First-principles data

With DFT (PBE), we obtain for InGaAl3As5 in R3m (+1.5% biaxial strain in the (0001) plane) an E_strained − E_unstrained of 4.636 meV atom⁻¹ and an average in-plane stress (σ_xx + σ_yy)/2 (tensile > 0) of 1.954 GPa.

With DFT-LDA, we obtain for orthorhombic BaTiO3 (+2% biaxial strain parallel to (001)) an E_strained − E_unstrained of 10.79 meV atom⁻¹ and an average in-plane stress (σ_xx + σ_yy)/2 (tensile > 0) of 7.045 GPa.

Calculations on 4H-SiC (-2.4% (0001) biaxial strain, out-of-plane dimension fixed) with DFT (PBE) yield an E_strained − E_unstrained of 23.73 meV atom⁻¹ and an average in-plane stress (σ_xx + σ_yy)/2 (tensile > 0) of -15.79 GPa.

With MACE-MPA-0+D3(BJ) (machine-learned potential), we obtain for 3R-MoSSe in R3m (-1% biaxial strain in the (0001) plane) an E_strained − E_unstrained of 3.469 meV atom⁻¹ and an average in-plane stress (σ_xx + σ_yy)/2 (tensile > 0) of -3.019 GPa.

Calculations on InGaAlP3 in P3m1 (+2% biaxial strain in the (10-10) plane, other dimensions held) with DFT (PBEsol) yield an E_strained − E_unstrained of 9.689 meV atom⁻¹ and an average in-plane stress (σ_xx + σ_yy)/2 (tensile > 0) of 3.468 GPa.

Calculations on ScInGa2O6 in R3 (-0.5% biaxial strain parallel to (0001)) with DFT-LDA yield an E_strained − E_unstrained of 0.777 meV atom⁻¹ and an average in-plane stress (σ_xx + σ_yy)/2 (tensile > 0) of -2.090 GPa.

Calculations on AgIn in P-6m2 (-1% biaxial strain parallel to (11-20)) with DFT (PBEsol) (remark: doubtful) yield an E_strained − E_unstrained of 1.230 meV atom⁻¹.

Calculations on WMoGeSi3 in Cm (+1% biaxial strain in the (001) plane) with PET-MAD-S 1.6 (machine-learned potential) yield an E_strained − E_unstrained of 3.686 meV atom⁻¹ and an average in-plane stress (σ_xx + σ_yy)/2 (tensile > 0) of 4.207 GPa.

With GFN1-xTB (tight binding), we obtain for a free-standing 2D crystal of ordered W0.75Mo0.25S2 (uniaxial strain of +2% in the sheet plane, transverse to the shortest primitive vector) an E_strained − E_unstrained of 3.707 meV atom⁻¹ and a uniaxial membrane stress (negative in compression) of 1.936 N/m.

With r2SCAN meta-GGA, we obtain for Ga2AlAs3 in Imm2 (-0.75% biaxial strain parallel to (001)) an E_strained − E_unstrained of 0.998 meV atom⁻¹ and an average in-plane stress (σ_xx + σ_yy)/2 (tensile > 0) of -0.946 GPa.

With GFN1-xTB (tight binding), we obtain for GeSi2 in I-4m2 (+0.5% biaxial strain parallel to (001)) an E_strained − E_unstrained of 0.430 meV atom⁻¹ and an average in-plane stress (σ_xx + σ_yy)/2 (tensile > 0) of 0.600 GPa.

With GFN1-xTB (tight binding), we obtain for In4AsN3 in P-43m (uniaxial strain ∥ [111]: +2.25%) an E_strained − E_unstrained of 1.413 meV atom⁻¹ and a uniaxial stress σ (positive in tension) of 1.105 GPa.